{"compound": "SnAg₅Mg₄(110) surface", "space_group": "No. 123", "system": "slab thickness = 7.2 Å", "method": "DFT-HSE06", "remark": "doubtful: it includes the strain energy of another functional's geometry", "E_surf [J m⁻²]": 0.70}
{"compound": "AlCuV", "system": "thin (001)-oriented layer, roughly 8 Å in thickness, outermost Cu sites occupied by Ag", "method": "DFT-HSE06", "density of states within about 0.2 eV of the Fermi energy [states/eV per atom]": 0.476}
{"compound": "Ba₂SiSSe₃", "space_group": "No. 11", "method": "DFT-HSE06", "ΔEf [eV/atom]": -1.67}
{"compound": "In₃Zr₂Sc", "space_group": "No. 65", "system": "Lu atom occupying a Sc lattice site (Lu_Sc), 1 out of 6", "method": "DFT-r2SCAN", "density of states within about 0.4 eV of the Fermi energy [states/eV per atom]": 0.732}